Calculated properties

r2SCAN+rVV10 gives trichloro(cyclopentadienyl)hafnium adsorbed on a full inhibitor layer of acetic acid (bound by AcOH + OH* → C2H3O2* + H2O; 6.7 per nm²), less one molecule per cell, on a-HfO2 slab with 6.7 surface OH per nm² (1.19 nm² of surface per supercell) (remark: one patch of a glass that a learned potential made) a shortest distance from the molecule's Hf to an inhibitor's O of 2.09 Å, a height of the precursor's Hf above the undisturbed layer's top heavy atom of 1.7 Å and a net Bader charge of the adsorbed molecule of -0.09 e.
transition-state theory on rev-vdW-DF2//r2SCAN+rVV10 predicts that the reaction Ru(CO)3(dmbd·H)* + H2 → RuH(CO)3(dmbd·H)* + H* (with that H on an atom that held the fragment) on TiN(111), with a full layer of O in the places of the next N, and H on one O in three, carrying the product of O-H* + Ru(dmbd)(CO)3 → O-Ru(CO)3(dmbd·H)* (supercell area 0.93 nm², p_gas = 10 Pa) (remark: not checked against measurements; includes a rearrangement of the surface; the product can fall back, so it assumes a further step that takes 1 s; with estimated vibrations) has a log10 of the net rate per site in s⁻¹, ignoring competing reactions (150 °C) of -6.7, a log10 of the net rate per site in s⁻¹, ignoring competing reactions (250 °C) of -7.4, a log10 of the net rate per site in s⁻¹, ignoring competing reactions (350 °C) of -7.9 and a log10 of the net rate per site in s⁻¹, ignoring competing reactions (450 °C) of -8.3.
r2SCAN+rVV10 predicts that the reaction [C4H9S]* + SiH2(NEt2)2 → NEt2* + [C4H9S]SiH2(NEt2) (SiH2(NEt2)2 = bis(diethylamino)silane) at a full inhibitor layer of butanethiol (bound by BuSH → C4H9S* + ½ H2; 5.7 per nm²), less one molecule per cell, on clean (0001) surface of ruthenium (1.57 nm² of surface per supercell) (remark: not checked against measurements; from a constrained structure, not a true saddle) has a transition-state energy (relative to the separated reactants) of 2.35 eV and an activation barrier (from the adsorbed state) of 2.98 eV.
transition-state theory on rev-vdW-DF2//r2SCAN+rVV10 gives the reaction RuCp2 → Ru(C5H5)* + C5H5* (opening one of the surface's Si-O bonds; RuCp2 = bis(cyclopentadienyl)ruthenium) on a-SiO2 with 4.1 F/nm² (supercell area 1.45 nm², p_gas = 10 Pa) (remark: this method missed its lab check on sticking probabilities; one patch of a glass that a learned potential made; the product can fall back, so it assumes a further step that takes 1 s; the slab has a lower form) a log10 of the net rate per site in s⁻¹, ignoring competing reactions (150 °C) of -45.5, a log10 of the net rate per site in s⁻¹, ignoring competing reactions (250 °C) of -39.1, a log10 of the net rate per site in s⁻¹, ignoring competing reactions (350 °C) of -34.7 and a log10 of the net rate per site in s⁻¹, ignoring competing reactions (450 °C) of -31.5.
r2SCAN+rVV10 predicts that the reaction Hf(NMe2)4 → C8H23HfN4* + H* (by C-H scission; Hf(NMe2)4 = tetrakis(dimethylamido)hafnium) at a full inhibitor layer of (3-aminopropyl)triethoxysilane (bound by APTES → SiC7H18NO2* + C2H5O*; 1.3 per nm²) on clean (110) surface of tungsten (1.48 nm² of surface per supercell) (remark: the reference layer relaxed to a lower form) has a Bader charge of the reacting W atom at the transition state of 0.15 e, a Bader charge of the reacting C atom at the transition state of 0.33 e and a Bader charge of the reacting H atom at the transition state of -0.31 e.
transition-state theory on rev-vdW-DF2//r2SCAN+rVV10 predicts that tricarbonyl(trimethylenemethane)ruthenium adsorbed on a full inhibitor layer of butyl(dimethylamino)dimethylsilane (bound by SiMe2(nBu)(NMe2) → SiC8H20N* + ½ H2; 1.3 per nm²) on clean (111) surface of copper (supercell area 1.48 nm², p_gas = 10 Pa) (remark: not checked against measurements; with estimated vibrations) has a log10 of the equilibrium fractional coverage by the intact molecule, ignoring reactions (250 °C) of -8.9.